Simulation summary

| compound | space group | functional | remark | result |
|---|---|---|---|---|
| MnRuFeAl | F-43m, No. 216 | MACE-MPA-0 (machine-learned potential) | not the ground state | ΔE_f -0.27 eV per atom |
| ordered Ge5Sn1.5Si0.5C | Cm, No. 8 | r2SCAN | - | cell volume per atom 21.5 A^3/atom |